DFT results

Calculations on a (100)-oriented surface of Au1 Ga2 In1 La1 [#44] (6.5 Å film) with DFT-r2SCAN yield an E_vac − E_F of 3.9 eV.

Calculations on Pt replacing Pd (Pt_Pd) in Ir5 Pd1 [#164] (25% Pt) with SCAN yield an electronic density of states near the Fermi level (within about 0.4 eV) of 0.873 states/eV per atom.